Simulation summary

Ga₄TeSSe₂ [P3m1], I at the S position, 1/4 substitution
functional: PET-OMat-S (machine-learned potential)
remark: doubtful: it includes the strain energy of another functional's geometry
substitutional energy: 0.78 eV

TaN [P-62m], (10-10) surface, 15.1 Å film
functional: GGA-PBE
specific surface energy: 3.29 J/m²

(010)-oriented Ti₂VCN₂ surface [Immm], 8.3 Å thick film
functional: LDA
remark: doubtful: it includes the strain energy of another functional's geometry
specific surface energy: 1.74 J/m²

Hf₄CN [Cmmm]
functional: GGA-PBE
density of states within about 0.2 eV of the Fermi energy: 0.464 states/eV per atom
Voigt–Reuss–Hill shear modulus: 101.8 GPa
VRH-averaged elastic modulus E: 258.1 GPa
ν_H: 0.268
longitudinal wave speed c_L in a polycrystal: 5.005 km/s
shear sound speed (polycrystalline): 2.820 km/s

CrFeCoZn [F-43m]
functional: GGA-PBEsol
remark: doubtful
density of states within about 0.2 eV of the Fermi energy: 1.181 states/eV per atom

SnGeSi₁₀ [Pm]
functional: GGA-PBEsol
longitudinal wave speed c_L in a polycrystal: 7.207 km/s
shear sound speed (polycrystalline): 4.246 km/s
elastic Debye temperature θ_D: 505.1 K

Fe₃C, thin (100)-oriented layer, slab thickness of about 8 Å
functional: PW91
work function φ: 4.19 eV

Sn2STe [R-3m], P substituting for S, 1 in 7
functional: GGA-PBEsol
substitutional energy: 1.03 eV

PbGe₅ [P2₁]
functional: PET-OMat-S (machine-learned potential)
mean atomic volume: 24.1 Å3/atom

SnTi₂O₆ [C2], Sb at the Ti position, 1/8 substitution
functional: WC
remark: doubtful: it includes the strain energy of another functional's geometry
substitutional energy: 7.28 eV

LiCdSn [P6₃/mmc], Zn at the Sn position, with 16.7% zinc
functional: GGA-PBEsol
density of states within about 0.4 eV of the Fermi energy: 0.316 states/eV per atom

(100)-oriented ordered Ga₀.₅Al₀.₅N surface [Pmn2₁], 9.4 Å thick film
functional: PBE+D3
remark: doubtful: it includes the strain energy of another functional's geometry
specific surface energy: 2.35 J/m²

alpha-Nb₂C [Pnma]
functional: r²SCAN
calculated band gap: 0.00 eV
observed: NbC0.5 (alloy, orthorhombic): band gap = 0 eV (a metal, no gap)

(010)-oriented TiVSi₄ surface [P2₁/m], 5.3 Å thick film
functional: r²SCAN
remark: doubtful: it includes the strain energy of another functional's geometry
specific surface energy: 1.68 J/m²

(11-20)-oriented Ge₂Sn surface [P-3m1], H-terminated 4.2 Å slab
functional: PET-OMAD-S (machine-learned potential)
surface energy referenced to the bulk and molecular H₂: 0.348 J/m²

(111)-oriented α′-Ag₃In surface, 9.8 Å thick film
functional: PW91
density of states within about 0.2 eV of the Fermi energy: 0.416 states/eV per atom

NbMo₂ [Fmmm]
functional: SevenNet-0 (machine-learned potential)
mean atomic volume: 16.7 Å3/atom

(110)-oriented zinc-blende HfC surface, 8.9 Å thick film
functional: GGA-PBE
remark: doubtful
work function φ: 3.07 eV
observed: HfC (Fm-3m): work function = 3.47 eV (298 K)

(11-20)-oriented CaCuAlSb₂ surface [P3m1], 4.4 Å thick film
functional: GGA-PBE
remark: doubtful: it includes the strain energy of another functional's geometry
specific surface energy: 0.42 J/m²

ordered InSe₀.₅S₀.₅ [R3m], two-dimensional crystal, 1L
functional: BLYP+D3
calculated band gap: 1.28 eV

Pd₅InP [P4/mmm]
functional: revTPSS
density of states within about 0.4 eV of the Fermi energy: 0.214 states/eV per atom

Zr3TiN2 [Amm2], (010) surface, 11.5 Å film
functional: r²SCAN
remark: doubtful: it includes the strain energy of another functional's geometry
specific surface energy: 2.32 J/m²

InAlPSb [R3m], (11-20) surface, 8.4 Å film
functional: r²SCAN
electron affinity (EA): 4.01 eV

YScIn₂N₄ [R3m], Ba at the Y position, 1/4 substitution
functional: GGA-PBEsol
total spin magnetic moment of the cell: 0.933 Bohr magnetons
highest spin moment of any atom: 0.094 Bohr magnetons